Calculated properties

According to r²SCAN, bcc neodymium [Im-3m] has a site moments without 4f moments (Nd) of 0.31 μB. According to r2SCAN+rVV10, KCd4As3 [R-3m] has a mean Bader charge (K) of 0.78 e, a mean Bader charge (Cd) of 0.51 e and a mean Bader charge (As) of -0.94 e. At the r²SCAN level, CaRhSn5 [P4/mmm] shows a permittivity at 633 nm (ε1) of -8.2 and a permittivity at 633 nm (ε2) of 26. At the r2SCAN+U level, Mn(PO4)F [P2_1/c] shows a volume of 11.5 Å³ per atom. At the r²SCAN level, RuRhGa2 [Fm-3m] shows a colour CIELAB (L*) of 71, a colour CIELAB (a*) of 0.00, a colour CIELAB (b*) of -7 and a colour CIELAB (C*) of 7. At the r2SCAN+U level, CrVO5 [Pnma] shows an electron density of states mass of 3.5 m_e, an effective density of conduction states at 300 K of 1.7e+20 per cm³, a distance to the next conduction band of its spin of 0.00 eV, a hole mass of 26 m_e, a hole density of states mass of 18 m_e and an effective density of valence states at 300 K of 1.9e+21 per cm³. At the r2SCAN+rVV10 level, Mg2Cd2O3(OH)2 [P-3m1] shows a hole mass (in the ab plane) of 2.0 m_e. At the r2SCAN+rVV10 level, CsUTiSe5 [Pmma] shows a quadrupole coupling size (Ti) of 19.5 MHz and a highest NQR line (Ti) of 4.18 MHz. At the r2SCAN+rVV10 level, NaLiGaI3 [P2_1/m] shows a mean Bader charge (Na) of 0.88 e, a mean Bader charge (Li) of 0.89 e, a mean Bader charge (Ga) of 0.56 e and a mean Bader charge (I) of -0.77 e. At the r²SCAN level, Zr6Co23 [Fm-3m] shows an electrons per atom (filled shells, Zr 4d) of 3.2, a band centre from the Fermi level (filled shells, Zr 4d) of -2.40 eV, an electrons per atom (filled shells, Co 3d) of 7.8 and a band centre from the Fermi level (filled shells, Co 3d) of -2.75 eV. At the r²SCAN level, Ti6RhAu [Pm-3] shows an electrons per atom (filled shells, Ti 3d) of 2.9, a band centre from the Fermi level (filled shells, Ti 3d) of -1.33 eV, an electrons per atom (filled shells, Rh 4d) of 8.3, a band centre from the Fermi level (filled shells, Rh 4d) of -2.94 eV, an electrons per atom (filled shells, Au 5d) of 9.4 and a band centre from the Fermi level (filled shells, Au 5d) of -5.71 eV. At the r²SCAN level, CaAl5 [P6/mmm] shows a states at the Fermi level per eV per atom of its element (Ca 3d) of 0.29 and a states at the Fermi level per eV per atom of its element (Al 3p) of 0.25.